Calculations on V8SiGe3 in P422 (on the lattice of Mo8SiGe3) with DFT (PBEsol) (remark: without LO-TO splitting) yield a highest zone-center phonon of 400 cm-1.

Calculations on VO in P4/nmm with hybrid DFT (HSE06) (remark: without LO-TO splitting) yield a highest zone-center phonon of 522 cm-1.